At the optB86b-vdW on r2SCAN geometries level, dissolved Y in NiSi [Pnma] (rich limits set by the pure elements or spontaneous vacancies, ignoring other compounds) (remark: the same calculation in r2SCAN missed its lab check; this route is in doubt) shows a Ni-rich equilibrium activation enthalpy of diffusion via V_Ni, with its most stable site as the zero of energy of 5.78 eV and an activation energy for Ni-vacancy-mediated diffusion at equilibrium under Si-rich conditions, referenced to the most stable site of 2.84 eV.

At the optB86b-vdW on r2SCAN geometries level, dissolved Hf in NiAl [Pm-3m] (rich limits set by the pure elements or spontaneous vacancies, ignoring other compounds) (remark: the same calculation in r2SCAN missed its lab check; this route is in doubt) shows a Ni-rich equilibrium activation enthalpy of diffusion via V_Ni, with its most stable site as the zero of energy of 6.50 eV, an activation energy for Al-vacancy-mediated diffusion at equilibrium under Ni-rich conditions, referenced to the most stable site of 2.35 eV, an activation energy for Ni-vacancy-mediated diffusion at equilibrium under Al-rich conditions, referenced to the most stable site of 3.31 eV and an Al-rich equilibrium activation enthalpy of diffusion via V_Al, with its most stable site as the zero of energy of 3.41 eV.